Computed values

crystal, space group, system, functional, remark, total spin magnetic moment of the cell [μB], highest spin magnetic moment among all atomic sites [μB]
CuCrS2, R3m, "neutral Cr-on-Cu antisite, 28-atom cell", r²SCAN, -, 24, 3.242
Ga2 Ni1 S4, -, "neutral Ni vacancy in a sheet, 28-atom simulation cell", LDA+U, -, 4.08, 1.364
Ge1 N2 O1 Si1, #8, "Si-site Ga, 1/6 substitution", GGA-PBE, -, 1, 0.159
Ba2OI2, Ibam, "neutral O vacancy, 30-atom cell", PBE+D3, -, 0.000, 0.000
Ge2 N8 Si3 Zr1, #6, "neutral N vacancy (site 8 of 8), 42-atom simulation cell", GGA-PBEsol, "doubtful: the moment doesn't fit the electron count, so bands are partly filled on this k-mesh", 0.667, 0.070
Al1 In1 N2, #156, "N-site C (next to 1 Al and 3 In), with 5.56% carbon", r²SCAN, -, 0.999, 0.261
O3 Sr1 Ti1, #194, "neutral Sr vacancy (9-fold site), 30-atom simulation cell", GGA-PBEsol, "doubtful: the moment doesn't fit the electron count, so bands are partly filled on this k-mesh", 1.875, 0.268
Ge1 O4 Si1, #113, "neutral Si vacancy, 24-atom simulation cell", PBEsol+D3(BJ), "doubtful: the moment doesn't fit the electron count, so bands are partly filled on this k-mesh", 3.576, 0.363
Zn2GaAl3O8, R-3m, "neutral Ga-on-Zn antisite, 28-atom cell", GGA-PBEsol, doubtful, 0.090, 0.025
H3 Lu1 O3, #173, "Lu-site Sr, 1/4 substitution", r²SCAN, -, 0.960, 0.083
wurtzite LiCl, -, "Cl-site Te, 1/24 substitution", GGA-PBE, -, 1, 0.338
Mo3 S4 Se4 W1, #6, "neutral Mo-on-Se antisite defect (site 2 of 4), 24-atom simulation cell", GGA-PBE, -, 2, 2.104
Sc3In3GaN7, Cm, "neutral In vacancy (site 1 of 3), 42-atom cell", rSCAN, "doubtful: the moment doesn't fit the electron count, so bands are partly filled on this k-mesh", 2.006, 0.270
tetragonal BaTiO3, P4mm, "neutral O vacancy (next to 2 Ti), 30-atom cell", GGA-PBEsol, "doubtful: the moment doesn't fit the electron count, so bands are partly filled on this k-mesh", 1.04, 0.177
Ge3 N8 Si3, #6, "Ge-site In (site 2 of 3), 1/6 substitution", GGA-PBEsol, "doubtful: the moment doesn't fit the electron count, so bands are partly filled on this k-mesh", 0.669, 0.150
Sb2 Se1 Te2, -, "Se-site Br in a sheet, in-plane strain εxx = εyy = +0.75%, 25% Br", revPBE, "doubtful: the moment doesn't fit the electron count, so bands are partly filled on this k-mesh", 0.675, 0.033
zircon-type LuPO4, -, "neutral Lu vacancy, 36-atom simulation cell", GGA-PBEsol, -, 3, 0.310
Al3 Ga1 O6, #146, "Al-site Sn (site 2 of 3), with 16.7% tin", GGA-PBE, doubtful, 0.440, 0.071
Ca4 S5 Sr1, #166, "S-site As (site 2 of 3), 1/15 substitution", revPBE, -, 1, 0.604
Ge3 N4, #159, "neutral N vacancy (site 3 of 4), 28-atom simulation cell", GGA-PBE, doubtful, 0.406, 0.051
Ag1 Al1 Cd2 Te4, #38, "Cd-site Fe (site 2 of 2), with 25% iron", r²SCAN, -, 4, 3.389
Mo1 Te4 W1, #187, "W-site Fe, 1/4 substitution", rev-vdW-DF2, -, 2.003, 1.976
SnC, P63mc, "N substituting for C (site 2 of 3), 1 in 24", GGA-PBE, "doubtful: the moment doesn't fit the electron count, so bands are partly filled on this k-mesh", 0.772, 0.145
O4 Si1 Ti1, #5, "Si-site Al, 1/6 substitution", GGA-PBEsol, "doubtful: the moment doesn't fit the electron count, so bands are partly filled on this k-mesh", 0.778, 0.106